BaPd4Bi2 [P42/mnm], Sb substituting for Bi, 1 in 8 by DFT-PBEsol => substitution energy -0.62 eV
In3S2Se2(110) [#12], film thickness 14.8 Å by PET-OMat-S (machine-learned potential) => surface energy per unit area 0.25 J/m^2
CdNa2STe [#156], N replacing S (NS), doped with 25% nitrogen by r²SCAN+rVV10 => M_tot per cell 1 Bohr magnetons, highest spin moment of any atom 0.785 Bohr magnetons
MnAl [Pm-3m], Mg substituting for Al, 1 in 16 by PBEsol+DMFT => maximum dynamically screened moment of a d shell in the paramagnetic state 2.629 Bohr magnetons, largest instantaneous d-shell magnetic moment 3.000 Bohr magnetons
HfNZr4 [#2] by DFT-PBEsol (remark: doubtful: it relaxed to a cell whose proportions differ from the given one's by over 8%) => volume 19.2 Å3/atom
CoIn5Yb [#123], neutral In antisite on the Yb site (InYb), 28-atom supercell, elemental reference states by TM (remark: doubtful: it includes the strain energy of another functional's geometry) => ΔEf 2.85 eV
Ni2Si2Sr [#139] by DFT-PBEsol => single-crystal elastic constant C33 109.7 GPa, single-crystal elastic constant C44 65.71 GPa, Poisson's ratio (Voigt–Reuss–Hill average) 0.249, polycrystalline longitudinal sound velocity 5.508 km/s, transverse elastic wave velocity in the polycrystal 3.183 km/s, Debye temperature (elastic) 416.3 K
AgCu2PSe4 [#121], Co replacing Cu (CoCu), 1 out of 8 by DFT (LDA) => calculated highest occupied to lowest unoccupied eigenvalue gap 0.000 eV